We ran r2SCAN+rVV10 shifted to the HSE06 gap on monoclinic ordered AgIn<sub>0.5</sub>Ga<sub>0.5</sub>TeSe [C2, monoclinic] and found that its calculated onset–gap separation (E<sub>onset</sub> − E<sub>gap</sub>) is 0.06 eV, its direct absorption onset at α = 10 μm⁻¹ is 2.35 eV, its 589 nm absorption coefficient due to k-conserving transitions is 7.1 per μm and its ideal solar conversion efficiency of a 0.5 micron thick PV cell without phonon-assisted absorption is 30.8 %.
When tetragonal Li<sub>2</sub>Ti<sub>2</sub>CoIrGe<sub>2</sub> [P-4m2, tetragonal] is calculated with HSE06 hybrid DFT, the calculated band gap E<sub>g</sub> is 1.62 eV.
We ran r2SCAN+rVV10 on triclinic KPI<sub>3</sub> [P-1, triclinic] and found that its average atomic basin volume of potassium from Bader analysis is 23.0 Å3, its average atomic basin volume of phosphorus from Bader analysis is 22.6 Å3 and its average atomic basin volume of iodine from Bader analysis is 51.1 Å3.
We ran r2SCAN meta-GGA on VMo2Al [Ama2] and found that its partial DOS of V 3d states at E<sub>F</sub> per eV and V atom is 1.16, its partial DOS of Mo 4d states at E<sub>F</sub> per eV and Mo atom is 0.41 and its partial DOS of Al 3p states at E<sub>F</sub> per eV and Al atom is 0.18.